Calculated properties

SrLaAu (Cmcm, #63) by DFT-r2SCAN -> ⟨V_Bader⟩(Sr) 21.6 Å^3, ⟨V_Bader⟩(La) 35.0 Å^3, ⟨V_Bader⟩(Au) 39.2 Å^3
TmBe13 (Fm-3c, #226) by DFT-r2SCAN -> ⟨V_Bader⟩(Tm) 14.8 Å^3, ⟨V_Bader⟩(Be) 8.9 Å^3
Ca2Mn12P7 (P-6, #174) by DFT-r2SCAN -> ⟨V_Bader⟩(Ca) 12.4 Å^3, ⟨V_Bader⟩(Mn) 11.8 Å^3, ⟨V_Bader⟩(P) 19.6 Å^3
Ca2Mg6Zn (C2/m) by DFT-r2SCAN -> ⟨V_Bader⟩(Ca) 17.5 Å^3, ⟨V_Bader⟩(Mg) 24.2 Å^3, ⟨V_Bader⟩(Zn) 49.5 Å^3
LaAg3F12 (R-3c, #167) by DFT-r2SCAN -> ⟨V_Bader⟩(Ag) 14.6 Å^3, ⟨V_Bader⟩(La) 17.5 Å^3, ⟨V_Bader⟩(F) 12.9 Å^3
LiGdP2S6 (P-1) by DFT-r2SCAN -> ⟨V_Bader⟩(Li) 4.4 Å^3, ⟨V_Bader⟩(Gd) 16.8 Å^3, ⟨V_Bader⟩(P) 10.6 Å^3, ⟨V_Bader⟩(S) 30.2 Å^3
Sr6Sb2PS (P21/c) by r²SCAN+rVV10 -> ⟨V_Bader⟩(Sr) 23.2 Å^3, ⟨V_Bader⟩(Sb) 65.1 Å^3, ⟨V_Bader⟩(P) 43.9 Å^3, ⟨V_Bader⟩(S) 38.1 Å^3
CaMgAg (C2/m) by DFT-r2SCAN -> ⟨V_Bader⟩(Ca) 16.3 Å^3, ⟨V_Bader⟩(Mg) 18.0 Å^3, ⟨V_Bader⟩(Ag) 42.0 Å^3
La6Si11 (P2_1/c, #14) by DFT-r2SCAN -> ⟨V_Bader⟩(La) 22.7 Å^3, ⟨V_Bader⟩(Si) 22.6 Å^3
C12H12Eu2O16 (P-1) by r²SCAN+rVV10 -> ⟨V_Bader⟩(Eu) 14.3 Å^3, ⟨V_Bader⟩(H) 3.3 Å^3, ⟨V_Bader⟩(C) 7.8 Å^3, ⟨V_Bader⟩(O) 16.3 Å^3
Hf3Nb3Al2 (Pmmm) by DFT-r2SCAN -> ⟨V_Bader⟩(Hf) 17.3 Å^3, ⟨V_Bader⟩(Nb) 20.2 Å^3, ⟨V_Bader⟩(Al) 19.0 Å^3
Sr4PtAg3 (Pmm2) by DFT-r2SCAN -> ⟨V_Bader⟩(Sr) 22.3 Å^3, ⟨V_Bader⟩(Pt) 38.8 Å^3, ⟨V_Bader⟩(Ag) 37.6 Å^3
Cu2MgMn3O8 (P4_332, #212) by r²SCAN+U -> ⟨V_Bader⟩(Cu) 12.2 Å^3, ⟨V_Bader⟩(Mg) 4.6 Å^3, ⟨V_Bader⟩(Mn) 6.9 Å^3, ⟨V_Bader⟩(O) 11.6 Å^3
CuPO4 (I-4, #82) by DFT-r2SCAN -> ⟨V_Bader⟩(Cu) 11.1 Å^3, ⟨V_Bader⟩(P) 2.8 Å^3, ⟨V_Bader⟩(O) 14.3 Å^3
NaCHN4·H2O (Pmma) by r²SCAN+rVV10 -> ⟨V_Bader⟩(Na) 8.5 Å^3, ⟨V_Bader⟩(C) 7.8 Å^3, ⟨V_Bader⟩(O) 20.2 Å^3, ⟨V_Bader⟩(N) 13.6 Å^3, ⟨V_Bader⟩(H) 3.1 Å^3
BaAgF4 (I4/mcm, #140) by DFT-r2SCAN -> ⟨V_Bader⟩(Ag) 17.6 Å^3, ⟨V_Bader⟩(Ba) 23.6 Å^3, ⟨V_Bader⟩(F) 15.7 Å^3
MgMo2O2(PO4)2 (P1) by r²SCAN+U -> ⟨V_Bader⟩(Mg) 5.2 Å^3, ⟨V_Bader⟩(Mo) 11.0 Å^3, ⟨V_Bader⟩(P) 2.8 Å^3, ⟨V_Bader⟩(O) 15.4 Å^3
Ra2TaMoO6 (Fm-3m, #225) by r²SCAN+U -> ⟨V_Bader⟩(Ra) 23.7 Å^3, ⟨V_Bader⟩(Ta) 9.0 Å^3, ⟨V_Bader⟩(Mo) 12.2 Å^3, ⟨V_Bader⟩(O) 12.6 Å^3
NaBiSe2 (R-3m, #166) by r²SCAN+rVV10 -> ⟨V_Bader⟩(Na) 9.7 Å^3, ⟨V_Bader⟩(Bi) 23.4 Å^3, ⟨V_Bader⟩(Se) 36.3 Å^3
UH8C14O6 (C2/m, #12) by r²SCAN+rVV10 -> ⟨V_Bader⟩(U) 15.4 Å^3, ⟨V_Bader⟩(H) 6.1 Å^3, ⟨V_Bader⟩(C) 10.0 Å^3, ⟨V_Bader⟩(O) 17.0 Å^3
TlGaNpBr6 (P42nm) by r²SCAN+U -> ⟨V_Bader⟩(Tl) 33.5 Å^3, ⟨V_Bader⟩(Ga) 25.3 Å^3, ⟨V_Bader⟩(Np) 19.8 Å^3, ⟨V_Bader⟩(Br) 42.0 Å^3
MgTiPtZn (F-43m, #216) by DFT-r2SCAN -> ⟨V_Bader⟩(Mg) 5.2 Å^3, ⟨V_Bader⟩(Ti) 10.5 Å^3, ⟨V_Bader⟩(Pt) 28.9 Å^3, ⟨V_Bader⟩(Zn) 17.4 Å^3
HfFeIr (Imma) by DFT-r2SCAN -> ⟨V_Bader⟩(Hf) 13.5 Å^3, ⟨V_Bader⟩(Fe) 12.1 Å^3, ⟨V_Bader⟩(Ir) 21.2 Å^3
Rb2TeSe2 (Cmc2_1, #36) by r²SCAN+rVV10 -> ⟨V_Bader⟩(Rb) 28.6 Å^3, ⟨V_Bader⟩(Te) 37.3 Å^3, ⟨V_Bader⟩(Se) 39.0 Å^3